Calculated properties

compound; space group; theory; heat of formation [eV per atom]
Ba2PdZn4Si3; P-4m2; DFT (r2SCAN); -0.38